First-principles data

At the PET-OMAD-S (machine-learned potential) level, CuPt-ordered In0.5Ga0.5As shows an isotropic aggregate V_S of 2.306 km/s and a Debye temperature from elastic wave velocities of 259.9 K. According to DFT (PBEsol), GaBN2 in #160 has an isotropic aggregate V_S of 5.052 km/s and a Debye temperature from elastic wave velocities of 818.1 K. According to DFT-LDA, ordered In0.5Al0.5N in #156 has an isotropic aggregate V_S of 3.779 km/s and a Debye temperature from elastic wave velocities of 538.8 K. At the DFT (PBEsol) level, In2AlP3 in P3m1 shows an isotropic aggregate V_S of 2.957 km/s and a Debye temperature from elastic wave velocities of 342.0 K.